Q: What does r²SCAN+D3(BJ) give for the (11-20) surface of Cd2AsCl (space group P3m1) (4.4 Å film) (remark: doubtful: it includes the strain energy of another functional's geometry)?
A: The γ_surf is 0.25 J/m2.

Q: What does vdW-DF give for the (001) surface of MoAlB MAB phase (space group Cmcm) (6.2 Å film) (remark: doubtful: it includes the strain energy of another functional's geometry)?
A: The γ_surf is 2.58 J/m2.

Task: estimate the PET-OMAD-S+D3(BJ) (machine-learned potential) result for the NbAs2 (1 0 0) surface (space group No. 12) (8.2 Å thick film).
Answer: γ_surf 2.18 J/m2

Task: estimate the SevenNet-l3i5 (machine-learned potential) result for the SrCoNiAs2 (1 0 0) surface (space group No. 119) (4.0 Å thick film).
Answer: γ_surf 0.72 J/m2

Q: What does DFT-PBE give for the Fe6AlAsN2 (1 0 0) surface (space group No. 121) (5.2 Å thick film)?
A: The γ_surf is 1.59 J/m2.

Q: What does PET-OMat-S (machine-learned potential) give for the (11-20) surface of ZrV2CN2 (space group P3m1) (9.1 Å film)?
A: The γ_surf is 1.99 J/m2.

Task: estimate the EAM (force field) result for the Ni2Cu3 (1 0 0) surface (space group No. 12) (3.6 Å thick film).
Answer: γ_surf 2.76 J/m2

Q: What does PBEsol+D3 give for the chalcopyrite CuInSe2 (1 1 0) surface (8.3 Å thick film) (remark: doubtful: it includes the strain energy of another functional's geometry)?
A: The γ_surf is 0.59 J/m2.

Q: What does DFT-PBEsol give for the CoPdGe (1 0 0) surface (space group No. 129) (7.1 Å thick film)?
A: The γ_surf is 1.85 J/m2.

Task: estimate the PET-OMAD-S (machine-learned potential) result for the HfZrN2 (1 1 0) surface (space group No. 123) (9.0 Å thick film).
Answer: γ_surf 1.41 J/m2

Task: estimate the DFT-PBEsol result for the chalcopyrite CuAlTe2 (1 1 0) surface (6.4 Å thick film).
Answer: γ_surf 0.37 J/m2

Task: estimate the DFT-PBE result for the AlCu (1 0 0) surface (space group No. 12) (8.6 Å thick film).
Answer: γ_surf 0.81 J/m2

Q: What does DFT-r2SCAN give for the ThOSe (1 0 0) surface (space group No. 129) (10.0 Å thick film)?
A: The γ_surf is 1.14 J/m2.

Q: What does LAK give for the (1 1 0) surface of anatase (TiO2) (6.7 Å thick film) (remark: doubtful: it includes the strain energy of another functional's geometry)?
A: The γ_surf is 1.67 J/m2.
When TiO2 (anatase, I41/amd) is measured, the mean surface energy is 0.7 J/m².

Q: What does DFT-PBEsol give for the LiIr (11-20) surface (space group No. 187) (4.0 Å thick film)?
A: The γ_surf is 2.23 J/m2.

Task: estimate the DFT-PBEsol result for the RuCuAl4 (1 0 0) surface (space group No. 97) (11.9 Å thick film).
Answer: γ_surf 1.84 J/m2

Q: What does DFT (LDA) give for the (11-20) surface of CdHgSSe (space group R3m) (4.2 Å film)?
A: The γ_surf is 0.33 J/m2.

Task: estimate the DFT-PBE result for the ScZn3 (0001) surface (space group No. 194) (8.8 Å thick film).
Answer: γ_surf 1.07 J/m2

Q: What does revPBE give for the AuIn (1 1 0) surface (space group No. 123) (13.4 Å thick film) (remark: doubtful: it includes the strain energy of another functional's geometry)?
A: The γ_surf is 0.20 J/m2.

Task: estimate the DFT (LDA) result for the GaAlNAs (11-20) surface (space group No. 156) (5.3 Å thick film) (remark: doubtful: it includes the strain energy of another functional's geometry).
Answer: γ_surf 0.57 J/m2

Q: What does r²SCAN+D4 give for the Th2CeO6 (0 0 1) surface (space group No. 71) (5.8 Å thick film)?
A: The γ_surf is 1.60 J/m2.

Q: What does DFT-PBEsol give for the L12 Fe3Pt (1 1 1) surface (space group No. 221) (10.6 Å thick film)?
A: The γ_surf is 2.26 J/m2.

Q: What does DFT-PBEsol give for the theta-TaN (11-20) surface (8.8 Å thick film)?
A: The γ_surf is 3.46 J/m2.

Q: What does MACE-MPA-0+D3(BJ) (machine-learned potential) give for the (010) surface of monoclinic HfO2 (space group P21/c) (7.8 Å film)?
A: The γ_surf is 2.83 J/m2.

Task: estimate the PET-MAD-S 1.6 (machine-learned potential) result for the (110) surface of B2 RuAl (space group Pm-3m) (12.7 Å film).
Answer: γ_surf 2.44 J/m2

Task: estimate the PET-OMat-S (machine-learned potential) result for the MgAg (11-20) surface (space group No. 166) (4.5 Å thick film).
Answer: γ_surf 0.77 J/m2

Q: What does DFT (LDA) give for the (11-20) surface of Y4AgHg2In (space group R-3m) (5.2 Å film) (remark: doubtful: it includes the strain energy of another functional's geometry)?
A: The γ_surf is 1.34 J/m2.

Q: What does PBEsol+SOC give for the rhombohedral Bi (0001) surface (space group No. 166) (7.8 Å thick film) (remark: doubtful: it includes the strain energy of another functional's geometry)?
A: The γ_surf is 0.25 J/m2.
In experiments on Bi (phase not stated), the mean surface energy is 0.55 J/m² (523 K).

Q: What does rigid-ion Morse (force field) give for the rutile GeO2 (0 0 1) surface (space group No. 136) (8.7 Å thick film)?
A: The γ_surf is 2.47 J/m2.

Q: What does SevenNet-l3i5 (machine-learned potential) give for the VAu4 (1 1 0) surface (space group No. 87) (4.6 Å thick film)?
A: The γ_surf is 0.83 J/m2.

Q: What does CHGNet 0.3.0 (machine-learned potential) give for the MoFe2B4 (0 0 1) surface (space group No. 71) (6.3 Å thick film)?
A: The γ_surf is 1.13 J/m2.

Task: estimate the PET-OMAD-S (machine-learned potential) result for the Ga2AlP3 (1 0 0) surface (space group No. 119) (7.7 Å thick film).
Answer: γ_surf 0.92 J/m2